[r²SCAN+rVV10] tetragonal SrThSbS (P4/nmm, no. 129): E_form = -1.72 eV atom⁻¹
[DFT-r2SCAN] orthorhombic Hf7Rh2B11 (Pmmm, no. 47): E_form = -1.03 eV atom⁻¹
[DFT-r2SCAN] Ba2Sc4Pt3Sb4S2 (P-4m2): E_form = -1.51 eV atom⁻¹
[r²SCAN+rVV10] trigonal HgTiTeO6 (P312, no. 149): E_form = -1.72 eV atom⁻¹
[DFT-HSE06] orthorhombic CuHg2PCl2 (Fdd2, no. 43): E_form = -0.50 eV atom⁻¹
[DFT-r2SCAN] trigonal ThAl2Si2 (P-3m1, no. 164): E_form = -0.34 eV atom⁻¹
[DFT-r2SCAN] hexagonal BaNbW2N6 (P63/mcm, no. 193): E_form = -0.43 eV atom⁻¹
[DFT-r2SCAN] triclinic Ti13S24 (P-1, no. 2): E_form = -1.54 eV atom⁻¹
[r²SCAN+U] cubic Li3Cr2(AsO4)3 (Ia-3d, no. 230): E_form = -1.95 eV atom⁻¹
[DFT-HSE06] tetragonal CdGaAlSnP4 (I-4, no. 82): E_form = -0.38 eV atom⁻¹
[r²SCAN+rVV10] hexagonal CsBa2PCl2 (P63/mmc, no. 194): E_form = -2.09 eV atom⁻¹
[DFT-r2SCAN] hexagonal CsErO2 (P63/mmc, no. 194): E_form = -2.94 eV atom⁻¹